Q: What does PBEsol (partly with r2SCAN force constants) + T-matrix and Boltzmann transport give for Y on a lattice site (Y_{Ge}) in alpha-Ge (off-centre Y configuration with q = -1, phonon–electron scattering omitted) (remark: the same calculation in r2SCAN missed its lab check on dopants that give free carriers; rough, as it's largely extrapolated to long waves; from a small supercell, whose images affect the defect strongly; the host's gap nearly or wholly closes in this functional; rough, as an atom is too loosely held to be harmonic; rough, as it relaxed to another structure than r2SCAN's; that move may be an artifact of one k-point; rough, as its distortion may be an artifact of one k-point)?
A: The lattice part of the thermal conductivity at 300 K with 1 × 10²¹ defects per cm³ is 5.08 W m-1 K-1.

Task: estimate the r2SCAN+rVV10 result for LaAlO3 perovskite (I4/mcm phase, (001) film, biaxial strain of -3%) (remark: not checked against measurements).
Answer: fractional contribution of oxygen to the valence band edge 0.96, La contribution to the conduction band minimum 0.90 and O contribution to the conduction band minimum 0.10

Task: estimate the RPBE//rev-vdW-DF2 result for *SiCl3N(C(CH3)(NCH3))(CH3) → *SiCl2N(C(CH3)(NCH3))(CH3) + *Cl on NiSi(111) (Ni/Si-term.).
Answer: E_a,app (from the gas-phase reactant) 1.43 eV

Task: estimate the r2SCAN + one-dimensional multiphonon theory with HSE06 coupling result for an O-site vacancy adjacent to H at an interstitial site (V_{O}–H_{i}) in ZnGaInO4 (P2/m, #10) (with an ordered cation distribution, O site with local environment 3 In + 1 Zn, mean neighbour distance 2.12 Å, net spin moment 1 μB when the charge is +2 and 0 μB when it is +1, in a metastable geometry when it is +1) (remark: one charge is never the lowest (negative U); the pair isn't bound at some charges; one vibration describes it poorly; near or past the s-wave limit, so it only shows fast capture; such values missed their lab check badly, and real capture can be far faster).
Answer: electron-capture cross section of the +2 charge state at 300 K, direct multiphonon process 5.2e-12 cm²

Q: What does TASK on r2SCAN geometries give for Si3Ge (P-4m2) with a substitutional Te concentration of 7.5×10²⁰/cm³ (6.25% of Ge lattice sites) (neutral dopants arranged periodically in an ordered alloy, fixed undoped r2SCAN cell, without spin-orbit interaction) (remark: the same calculation in HSE06 missed its lab check)?
A: The optical effective mass along the c axis (undoped host, rigid bands, same electron concentration) is 0.487 m0 and the in-plane (⊥ c) electron optical mass for the rigid-band host at equal carrier concentration is 0.438 m0.

Task: estimate the DFT (r2SCAN) result for C substituting for Si at the coincidence interface of Si-terminated CoSi2(111) with Si-terminated 3C-SiC(111) (substituting on the most compressed Si site, one solute atom per 1.10 nm², matched at 9:13 surface cells, rotated by 13.9°, SiC strained by 1.5% and 1.5%) (remark: not checked against measurements; an idealized interface, with no sites tried inside the SiC).
Answer: E_seg relative to a substitutional site in bulk CoSi2 (negative if bound) 0.80 eV

Task: estimate the LC-ωPBE-D3(BJ)/SMD//B3LYP-D4 result for the aqueous cleavage of the Ga-O bond of Ga(OH)2(H2O)-OSn(OH)3 (a cluster model of an oxide of In, Ga, Zn or Sn, such as IGZO or ITO) by H2O2 (keeping its O-O bond) (microsolvated by 3 extra waters, 1 mol/L etchant, metal binds the entering ligand first) (remark: this method missed its lab check; the change with temperature is unreliable; the metal has fewer neighbors than in many solids, so may react far more easily than its film; the metal may hold too few waters; ωB97M-V's barriers on metals are below measured ones; forms with a further bridge, which can be much lower, were left out).
Answer: per-bond log10 TST rate (rate in s⁻¹) for 1 M etchant at T = 80 °C 3.8

Task: estimate the DFT (r2SCAN) result for an O atom (bonded to 2 In and 2 Zn; 3.01 Å from the defect) at an O vacancy (charge +2; the missing O was bonded to 4 Zn; nearest metals Zn at 1.9 Å, Zn at 2.3 Å, Zn at 2.3 Å, Zn at 2.6 Å and Zn at 3.1 Å) in amorphous In-Zn oxide (In:Zn = 1:5) (remark: not checked against measurements; a learned potential made the glass; without the cell's charged background, about 0.2 eV higher per unit of positive charge; with the core hole its sign may differ).
Answer: initial-state contribution to the O 1s binding energy shift from the average over O atoms in the defect-free film 0.59 eV and initial-state ΔBE(O 1s) vs. the same atom without the defect 0.48 eV

Q: What does r2SCAN+rVV10 give for the reaction Si-CH3 + CH3OH → Si-OCH3 + CH4 of one molecule with one Si-CH3 bond in hydrogenated amorphous silicon carbonitride (a-SiCN:H, 39 at.% H, Si36N22C28H54 cell) (single typical site: bond length 1.86 Å, Si under attack with 3 N and 1 C neighbors, departing C with 3 H and 1 Si neighbors and angles to the bond of 109°, 112° and 113°) (remark: this method missed its lab check on reaction energies; the glass is a bond-switching model)?
A: The energy change on reaction (starting from the free gas and the empty glass, by-product lost to the gas phase, negative if energetically favoured) is -1.37 eV.

Task: estimate the B2GP-PLYP-D3(BJ)//ωB97X-D3(BJ) result for the gas-phase dissociative ionization e⁻ + SiFCl3 → SiFCl2 + Cl⁺ + 2 e⁻ (remark: not checked against measurements).
Answer: thermochemical threshold at 0 K 17.61 eV

Task: estimate the r2SCAN+rVV10 result for the reaction C4H9S* + H2O → BuSH + OH* at a full inhibitor layer of butanethiol (bound by BuSH + OH* → C4H9S* + H2O; 2.7 per nm²) on amorphous TiO2 with 4.1 OH per nm² (1.46 nm² cell) (remark: one patch of a glass that a learned potential made).
Answer: H–S separation at the saddle point for the bond that forms 1.55 Å, O–Ti separation at the saddle point for the bond that forms 1.98 Å, d_TS(O–H) of the bond cleaved in the reaction 1.31 Å, d_TS(S–Ti) of the bond cleaved in the reaction 2.68 Å, TS imaginary frequency (lower bound) 832 cm-1 and ZPE correction to the transition-state energy, relative to the separated reactants -0.06 eV

Task: estimate the r2SCAN+rVV10 result for a bilayer of MoSSe (Se-Mo-S from the bottom) on MoSSe (S-Mo-Se from the bottom) sliding from AbA BaB to AbA CbC stacking (sites lettered from the bottom, anions in capitals) (remark: not checked against measurements).
Answer: ideal interlayer shear strength for sliding from AbA BaB stacking 595 MPa

Task: estimate the ωB97M-V/SMD//B3LYP-D4 with no outer waters result for the ligand-exchange equilibrium [CrO2(OH)2] + HF ⇌ [CrO2F(OH)] + H2O in water (remark: not checked against measurements, and ωB97M-V/SMD's mean absolute error on binding constants is 8.1 log units).
Answer: decimal logarithm of the equilibrium constant K at 25 °C 1.5 and standard-state reaction Gibbs free energy (25 °C) -8.4 kJ/mol

Q: What does harmonic transition-state theory on RPBE//rev-vdW-DF2 give for the reaction Ru(hfac)2(CO)2* → Ru(CF3C(O)CC(CF3)O)(hfac)(CO)2* + H* on Ru(0001) (hfac: hexafluoroacetylacetonate)?
A: The log₁₀(k_−1/s⁻¹), reverse step, per site with θ = 1 for each reacting adsorbate, T = 300 °C is -4.7 and the log10 of the reaction probability per gas-surface collision at 300 °C is -25.9.

Task: estimate the PBEsol ΔSCF on r2SCAN+rVV10 geometries result for a C atom (in C5H5Ru; bonded to H, 2 C and Ru; one of 5 alike) of the adsorbed product of the step RuCp2 → Ru(C5H5)* + C5H5* on clean Mo(110) surface (coverage = 0.89/nm2) (remark: not checked against measurements; the product may have lower forms).
Answer: work-function-corrected C 1s BE shift (adsorbate-free surface Φ added) relative to C bonded to H, 2 C and Ru in gas-phase Ru(C5H5)2 -0.96 eV

Task: estimate the DFT (r2SCAN) result for Cl_O in amorphous In-Ga-Zn-O (In:Ga:Zn = 1:1:2) (site-averaged) (remark: a learned potential made the glass; not checked against measurements).
Answer: reaction energy for filling the oxygen vacancy with ½Cl2 (charge state +2 → +1, Fermi level at the CBM, negative if favorable) -2.26 eV